[r2SCAN on r2SCAN+rVV10 geometries] bare monoclinic HfO2(-111), C atom (in C9H17N2Zr; bonded to 3 H and N; 1.7 Å above the adsorbate-free surface's top heavy atom; one of 3 alike) of the adsorbed product of the step ZrCp(NMe2)3 → Zr(C5H5)(NMe2)2* + NMe2*, coverage 0.76 per nm² (remark: the product may have lower forms): C Bader charge (ground state) = 0.26 e, C Bader charge (core-hole state, incl. hole charge) = -0.82 e, adsorbate's uptake of Bader electrons in response to core ionisation (overstates the charge transfer) = 0.18, range of initial-state C 1s core-level shifts among like atoms (max − min) = 0.35 eV